DFT results

r2SCAN+rVV10 gives the ligand transfer F* + SiCl4 → Cl* + SiFCl3, which hands Cl to a top In atom (originally bonded to 6 F; already with 2 Cl in place of as many F) on (01-12) surface of InF3 (1.17 nm² supercell) (remark: the saddle covers only a later part of the step) a Cl-In distance at the transition state (a bond that the reaction forms) of 2.71 Å, a Si-F distance at the transition state (a bond that the reaction forms) of 1.63 Å, a Si-Cl distance at the transition state (a bond that the reaction breaks) of 2.65 Å and a lower bound on the transition state's imaginary frequency of 139 cm-1.